crystal, symmetry, theory, result
KSb2O4(PO4), "C2/c, no. 15", r²SCAN, electron effective mass 0.51 m_e
Hg3(AsO4)2, "P2_1/c, no. 14", r²SCAN + spin-orbit coupling, spin splitting of the valence band 0.00 meV; k-linear spin-splitting coefficient of the valence band 0.00 eV Å; energy separation of the spin-split conduction bands 0.00 meV; k-linear conduction-band spin-splitting coefficient 0.00 eV Å